LaNiRuSn2 (P4/nmm, tetragonal) | DFT (PBEsol) | V/N: 20 Å³/atom
Ba3SrMg4 (P4/mmm, tetragonal) | DFT (PBEsol) | V/N: 38 Å³/atom
ScSiSe3 (P-31m) | r2SCAN+D3(BJ) | V/N: 24 Å³/atom
Ti3Pd2PtGe2Si (Amm2, orthorhombic) | MS-B86bl | V/N: 15 Å³/atom
Cu2HgGeS2Te2 (C2) | DFT (r2SCAN) | V/N: 24 Å³/atom
MoPt3 (Pm-3m, cubic) | HSE12s | V/N: 15 Å³/atom
Al6NP3As2 (Pm, monoclinic) | MACE-MPA-0+D3(BJ) (machine-learned potential) | V/N: 19 Å³/atom
B20 PtAl (P213, cubic) | r2SCAN+SOC | V/N: 14 Å³/atom